compound	symmetry	functional	result
SmScSe$_3$	Cmcm, orthorhombic	r2SCAN shifted to the HSE06 gap	refractive index at 589 nm (along a) 3.35; refractive index at 589 nm (along b) 3.35; refractive index at 589 nm (along c) 3.27
Sc$_2$AuZn$_3$	Fmmm, orthorhombic	DFT (r2SCAN)	shear modulus 51.9 GPa; Young's modulus 132 GPa; Poisson ratio 0.27; density 7.67 g/cm³; hydrostatic bulk modulus 92.9 GPa; universal anisotropy index 0.40